Calculated properties

| formula | symmetry | system | theory | remark | result |
|---|---|---|---|---|---|
| YAlO3 | Imma | neutral Y vacancy, 40-atom cell | optB88-vdW | doubtful | total spin moment per cell 0.001 μB; maximum local spin moment 0.001 μB |
| Ba2F2BrCl | P4mm, #99 | neutral F vacancy, 24-atom cell | r2SCAN | - | total spin moment per cell 1 μB; maximum local spin moment 0.032 μB |
| B6P | R-3m | Se substituting for P, 1 in 4 | PBE | doubtful | total spin moment per cell 0.332 μB; maximum local spin moment 0.154 μB |
| GeSi2N4 | Cc, #9 | neutral N self-interstitial, 28-atom cell | WC | - | total spin moment per cell 1 μB; maximum local spin moment 0.169 μB |
| T2-MgAl2C2 | - | neutral C-on-Al antisite defect, 30-atom cell | PBEsol | doubtful: the moment doesn't fit the electron count, so bands are partly filled on this k-mesh | total spin moment per cell 0.876 μB; maximum local spin moment 0.161 μB |
| C | - | N substitutional in a sheet, under +1.5% of biaxial strain in its plane, 5.56% N | PBEsol | doubtful: the moment doesn't fit the electron count, so bands are partly filled on this k-mesh | total spin moment per cell 0.556 μB; maximum local spin moment 0.077 μB |
| SnBi2Sb2Te7 | P-3m1 | Si substituting for Sb, 16.7% Si | r2SCANh | doubtful | total spin moment per cell 0.000 μB; maximum local spin moment 0.000 μB |
| ZrSiC2 | P3m1, #156 | substitutional vanadium impurity at the Si site (site 2 of 2), 1 in 8 | PBE | - | total spin moment per cell 0.999 μB; maximum local spin moment 0.116 μB |
| AlN | - | substitutional O impurity at the N site, 1 in 18 | PBEsol | doubtful | total spin moment per cell 0.297 μB; maximum local spin moment 0.015 μB |
| MoWSe4 | P-6m2, #187 | neutral H interstitial, 24-atom cell | PBE+D3(BJ) | doubtful | total spin moment per cell 0.113 μB; maximum local spin moment 0.024 μB |
| MgZn5O6 | Cm, #8 | substitutional N impurity at the O site (site 5 of 6), 8.33% N | AM05 | doubtful: the moment doesn't fit the electron count, so bands are partly filled on this k-mesh | total spin moment per cell 0.883 μB; maximum local spin moment 0.355 μB |
| defect chalcopyrite CdGa2Se4 | - | neutral Ga vacancy (site 1 of 2), 35-atom cell | PBEsol | doubtful | total spin moment per cell 1 μB |
| CdI2 | - | substitutional S impurity at the I site in a sheet, under +1% of biaxial strain in its plane, 12.5% S | PW91 | - | total spin moment per cell 1 μB; maximum local spin moment 0.442 μB |
| Si2N2O | Cmc21 | B substituting for Si, 1 in 12 | PW91 | - | total spin moment per cell 0.999 μB; maximum local spin moment 0.272 μB |
| alpha-quartz SiO2 | P3221, #154 | substitutional Ga impurity at the Si site, 1 in 9 | LAK | - | total spin moment per cell 1 μB; maximum local spin moment 0.217 μB |
| In3AlPAs3 | P3m1 | neutral In vacancy (site 1 of 3), 32-atom cell | PBE+D3 | doubtful | total spin moment per cell 0.918 μB |